First-principles data

- monoclinic In₂ScYN₄ in Pm, No. 6: PET-OMAD-S (machine-learned potential) B_0 174 GPa
- tetragonal NbTaC₂ in P4/mmm, No. 123, biaxially strained by -0.75% in the (110) plane: PBEsol calculated electronic band gap 0.0 eV
- rhombohedral AlInCo₄Ru₂ in R-3m, No. 166: LDA density of electronic states g(E) within roughly 0.2 eV on either side of the Fermi level 1.050 states/eV per atom, spin polarization near the Fermi level -36.17 %, highest spin moment of any atom 1.427 μB
- trigonal AlGa₂B₃N₆ in P3m1, No. 156: PBE calculated smallest direct gap 2.743 eV